[HSE06] silver(I) orthoborate (R3̄c, rhombohedral): calculated least direct gap = 2.35 eV, calculated band gap with spin-orbit coupling = 2.21 eV
[r²SCAN] Zr₃Zn₃C (Fd3̄m, cubic): absorption of a small sphere in water (400 to 700 nm) = 16 μm²/μm³, absorption of a small sphere in water (700 to 1350 nm) = 4.9 μm²/μm³
[r²SCAN] lead aluminate (Ama2, orthorhombic): hydrostatic bulk modulus = 74.3 GPa
[r2SCAN+U] MnRhO₄ (P2₁/c, monoclinic): elastic constant (C44) = 160 GPa, elastic constant (C55) = 109 GPa, elastic constant (C66) = 200 GPa, elastic constant (C15) = 45.0 GPa, elastic constant (C25) = -39.6 GPa, elastic constant (C35) = 26.1 GPa
[r²SCAN] SrGaTeO₆ (P3̄1c, trigonal): mean Bader basin volume (Sr) = 17.6 Å³, mean Bader basin volume (Ga) = 7.0 Å³, mean Bader basin volume (Te) = 8.4 Å³, mean Bader basin volume (O) = 15.3 Å³
[r²SCAN] Sr2NiZnN (P4/mmm): nearest neighbours (Ni–N) = 1.80 Å, nearest neighbours (Sr–N) = 2.70 Å, nearest neighbours (Sr–Zn) = 3.25 Å
[r²SCAN] Ca₃PdZn₂ (Pnma, orthorhombic): plasma frequency = 3.08 eV, rms Fermi velocity = 3.89 ×10⁵ m/s, resistivity times mean free path = 21.8 ×10⁻¹⁶ Ω m², lowest plasma frequency = 2.58 eV, highest plasma frequency = 3.81 eV, resistivity times mean free path along best axis = 15.8 ×10⁻¹⁶ Ω m²
[r²SCAN] CaAgAl₃ (Cmcm, orthorhombic): permittivity at 633 nm (ε1) = 1.2, permittivity at 633 nm (ε2) = 22